Simulation summary

Task: estimate the r2SCANh result for inverse spinel Ga2MgO4 in P4_122, #91.
Answer: net magnetization 0.00 Bohr magnetons per atom

Q: What does r2SCAN+rVV10 give for Bi3SnTi6Cs in C2/m, #12 (no spin)?
A: The atomic volume is 24.0 Å3/atom.

Task: estimate the r2SCAN meta-GGA result for Fe3GaTe2 in P63/mmc.
Answer: calculated density 6.63 g/cm^3, E_hull (compound itself excluded from the hull) 90 meV per atom, cohesive energy E_c 3.67 eV/atom and total density of states (TDOS) at E_F 0.61 per eV per atom

Task: estimate the r2SCAN meta-GGA result for Fe2MgO4 in Cmcm, #63.
Answer: net magnetization 0.00 Bohr magnetons per atom
Experiment gives Fe2MgO4 (spinel, Fd-3m) a saturation moment per atom of 0.157 μB.

Q: What does r2SCAN meta-GGA give for TaRuSr2O6(0 1 0) in P2_1/c, #14?
A: The γ_surf is 1.36 J m⁻².

Task: estimate the r2SCAN+rVV10 result for Al2LiAsS2 in I-4m2, #119.
Answer: atomic volume 20.6 Å3/atom

Task: estimate the HSE06 hybrid DFT result for Nb3AuLa12O28 in Pm, #6.
Answer: calculated bandgap 2.74 eV

Task: estimate the HSE06 hybrid DFT result for K4Ge3Si16B4 in P-43n.
Answer: calculated bandgap 1.74 eV

Q: What does r2SCAN meta-GGA give for PbSi17O36(3 1 0) in I-4, #82 (remark: may be polar)?
A: The γ_surf is 1.68 J m⁻².

Task: estimate the r2SCAN meta-GGA result for SnZnCu2S4(2 1 3) in I-4, #82 (remark: may be polar).
Answer: γ_surf 0.55 J m⁻²

Task: estimate the r2SCAN meta-GGA result for Be2La2O5(1 1 -1) in C2/c, #15.
Answer: γ_surf 1.17 J m⁻²

Q: What does r2SCAN meta-GGA give for GaRuCoHf in F-43m, #216?
A: The elastic shear modulus is 106 GPa and the modulus of elasticity is 271 GPa.